Calculated properties

[HSE06 + one-dimensional multiphonon theory] 4H-SiC, vacancy-vacancy pair (V_C–V_Si), kk configuration on the C and Si sublattices, M = 1 μ_B (q = -1) and 0 μ_B (q = -2), metastable structure at q = -2 (remark: such values missed their lab check badly, and real capture can be far faster): direct multiphonon capture cross-section at 300 K (electron capture at charge -1) = 1.2e-18 cm², direct multiphonon capture cross-section at 150 K (electron capture at charge -1) = 2.8e-19 cm², direct multiphonon capture cross-section at 450 K (electron capture at charge -1) = 2.7e-18 cm², direct multiphonon capture coefficient at 300 K (electron capture at charge -1) = 2.3e-11 cm³/s, activation energy of the capture cross-section near 300 K (electron capture at charge -1) = 0.05 eV